First-principles data

crystal; space group; theory; result
orthorhombic Nb₄GeB₄; Immm, orthorhombic; r²SCAN; ΔH_f -0.60 eV per atom
monoclinic La₂ZnRhO₆; P2₁/c, monoclinic; HSE06; theoretical bandgap energy 1.47 eV
TlAc3O6; R-3; HSE06; theoretical bandgap energy 3.16 eV
Sr4MgSiTe2Se; P63/mmc; r²SCAN; theoretical bandgap energy 0.85 eV